Within PBEsol on HSE06 geometries, H at an interstitial site paired with an Y substitutional on Hf in baddeleyite-type HfO2 (-1 charge state, S = 1/2, symmetry close to C1) (remark: this charge is never the stable one) is found to have a spin population summed over all H atoms of 0.01 electrons, a spin population summed over all Hf atoms of 0.62 electrons, a spin population summed over all O atoms of 0.36 electrons and a spin population summed over all Y atoms of 0.00 electrons.

Within DD-PBE0 on HSE06 geometries, C on O's site next to Ge on Zr's site in monoclinic ZrO2 in P21/c (charge +1, spin 1/2, on the O site with 4 Zr at a mean 2.21 Å, about C1 symmetry, nucleus: O with 3 Zr at 2.01 to 2.16 Å, 3.11 Å from the atom with the most spin) (remark: this charge is never the stable one) is found to have an a_iso(¹⁷O) of -3.53 MHz, an A_dip(¹⁷O) (A∥ = A_iso + 2A_dip) of -2.28 MHz and a net spin within the atom's Voronoi cell of 0.016 electrons.

the aqueous cleavage of the Si-N bond of Si(OH)3-N(CH3)SiH3 (a cluster model of SiCN) by HF (3 further explicit waters, etchant at 1 mol/L, associative path) was studied in B3LYP-D4/C-PCM (remark: this method missed its lab check; ωB97M-V's Si-N barriers are far below those from measured etch rates), where its Gibbs free energy rise ΔG (25 °C, between the two barrier-defining points of ωB97M-V) equals 39.0 kJ/mol.

Within HSE06-D3(BJ) on r2SCAN+rVV10 geometries, CH4 (one molecule) on free-standing 1H-MoS2 monolayer with a ring pore of three Mo and three S columns (physically adsorbed) (remark: the well may be in a higher spin state; the molecule can also react with the sheet) is found to have a largest antiparallel local magnetic moment (magnitude, within the PAW sphere) of 0.47 Bohr magnetons, a largest site-projected magnetic moment, absolute value within its PAW sphere of 0.66 Bohr magnetons and a calculated gap between the highest occupied and lowest unoccupied states at Γ for a sheet supercell of 72 atoms of 0.85 eV.